Calculated properties

When Al₆HfTcSi₁₆O₄₂(O₂)₃ [P1, #1] is calculated with r2SCAN+rVV10, the E_form is -2.88 eV per atom.
We ran G0W0@r2SCAN (with r2SCAN's spin-orbit coupling added) on KZnAs [P4/nmm, #129] and found that its smallest direct bandgap in single-shot GW (G₀W₀) with spin–orbit effects is 1.01 eV and its theoretical ΔEg (direct minus fundamental, SOC-corrected G0W0) is 0.04 eV.
When LiRh₃O₆ [I4₁/amd, #141] is calculated with DFT (r2SCAN), the E_form is -1.08 eV per atom.
When the (100) surface of BaPbAlSbO6 [F-43m] is calculated with DFT (r2SCAN) (remark: may be polar), the surface formation energy is 1.07 J m-2.
When neutral V_O in Hf₃GeNbO₆(AsO₄)₃ [Cm, #8] (O-rich) is calculated with DFT (r2SCAN), the formation enthalpy is 2.18 eV.
When Ba₆Ge₅N₂ [Pmmn, #59] is calculated with DFT (r2SCAN), the E_form is -0.74 eV per atom.
We ran hybrid DFT (HSE06) on NiMo₂O₇ [P-1, #2] and found that its theoretical minimum direct band gap is 3.73 eV, its theoretical Eg (with SOC) is 3.62 eV, its ρ is 5.08 g/cm3 and its ΔE vs. competing phases is 66 meV atom⁻¹.
We ran DFT (r2SCAN) on SrBi₇V₈O₃₂ [P1, #1] and found that its ρ is 6.39 g/cm3, its ΔE vs. competing phases is 28 meV atom⁻¹ and its cohesive energy per atom is 5.21 eV per atom.
We ran r2SCAN+U on Mg₂WO₆ [C2/c, #15] and found that its ρ is 5.28 g/cm3 and its ΔE vs. competing phases is 237 meV atom⁻¹.
We ran DFT (r2SCAN) on SnSiO₃ [P2/c, #13] and found that its E_form is -2.28 eV per atom.
When AgAl₅S₈ [F-43m, #216] is calculated with DFT (r2SCAN), the E_form is -1.12 eV per atom.
When K₂Ti₂O₅ [C2/m, #12] is calculated with DFT (r2SCAN), the E_form is -2.89 eV per atom.